compound; symmetry; theory; calculated electronic band gap [eV]
monoclinic Al₂NiRh; #8; DFT-HSE06; 0.00